{"formula": "Na2Zn2O3", "sg": "P43212", "xc": "r2SCAN meta-GGA", "field gradient Vzz (Na) [×10²¹ V/m²]": -1.61, "field gradient's asymmetry (Na)": 0.27, "quadrupole coupling size (Na) [MHz]": 4.04, "highest NQR line (Na) [MHz]": 2.04, "field gradient Vzz (Zn) [×10²¹ V/m²]": 6.43, "field gradient's asymmetry (Zn)": 0.77}
{"formula": "Ca3Ge2P4", "sg": "P21/c", "xc": "r2SCAN meta-GGA", "bulk modulus [GPa]": 58}
{"formula": "Sr2MgAu2", "sg": "P4/mbm", "xc": "r2SCAN meta-GGA", "quadrupole coupling size (Mg) [MHz]": 3.76, "highest NQR line (Mg) [MHz]": 1.13}
{"formula": "GdNiAl4Ge2", "sg": "R-3m", "xc": "r2SCAN meta-GGA", "log moment slope with log volume": 0.03, "hydrostatic bulk modulus [GPa]": 93.6}
{"formula": "BaGa2Te4", "sg": "I422", "xc": "r2SCAN+rVV10", "bulk over shear modulus": 1.62, "longitudinal sound speed [km/s]": 3.02, "transverse sound speed [km/s]": 1.76, "mean sound speed [km/s]": 1.95, "Debye temperature [K]": 178, "minimum lattice thermal conductivity [W/(m K)]": 0.34}
{"formula": "NbNi2Pt2", "sg": "C2/c", "xc": "r2SCAN meta-GGA", "mean Bader charge (Nb) [e]": 1.52, "mean Bader charge (Ni) [e]": 0.00, "mean Bader charge (Pt) [e]": -0.76}
{"formula": "Tl4Sc3PaTe8", "sg": "R-3m", "xc": "r2SCAN+rVV10", "theoretical band gap [eV]": 0.00}
{"formula": "La6As2PCl3", "sg": "C2/m", "xc": "HSE06 hybrid DFT", "theoretical band gap [eV]": 0.00}